formula  method  result
hexagonal YSi2 (10-10)/Ca3BiN (110)  r²SCAN+rVV10  shortest distance across 2.95 Å; interface dipole 2.40 eV
cubic C (100)/GaAs (100)  r²SCAN+rVV10  shortest distance across 2.01 Å